Calculations on zirconium titanium nitride (ZrTiN$_2$) (P4/mmm, No. 123) with PET-OMat-S (machine-learned potential) yield a volume per atom of 11 Å³/atom.

With DFT-PBEsol, we obtain for Ag3Cu3Sn2 (Pm) a volume per atom of 16 Å³/atom.

With MACE-MPA-0 (machine-learned potential), we obtain for the Mn-Co compound MnCo$_3$ (P4/mmm, No. 123) ((001) biaxial strain, ε = -1%) a volume per atom of 11 Å³/atom.

Calculations on InGa5Al2N8 (I-4m2) (+0.5% biaxial strain in the (001) plane) with MACE-MPA-0+D3(BJ) (machine-learned potential) yield a volume per atom of 12 Å³/atom.